Crystal	System	Method	Remark	Reaction barrier referenced to the separately adsorbed reactants [eV]
step in which adsorbed (CH3)3CNH2 and adsorbed O react to give adsorbed CH3C(CH2)(CH3)NH2 and adsorbed OH on Mo(110)	-	optB88-vdW//rev-vdW-DF2	the same calculation in rev-vdW-DF2 missed its lab check	1.56
the reaction ZnF* + H* → Zn* + HF* on Ru(0001)	-	r2SCAN+rVV10//rev-vdW-DF2	the same calculation in rev-vdW-DF2 missed its lab check; the saddle is only one stage's, and another may be higher; DFT didn't follow the whole path	1.16
step in which adsorbed CHCHCHCHCHCHO and adsorbed O react to give adsorbed CHCHCHCHCHCO and adsorbed OH on Rh(111)	-	optB88-vdW//rev-vdW-DF2	the same calculation in rev-vdW-DF2 missed its lab check	1.51
hydrogen abstraction from H2O* by hfac* yielding OH* and Hhfac* on the (211) face of iridium	Hhfac: hexafluoroacetylacetone (enol), hfac: hexafluoroacetylacetonate	r2SCAN+rVV10//rev-vdW-DF2	the same calculation in rev-vdW-DF2 missed its lab check	0.20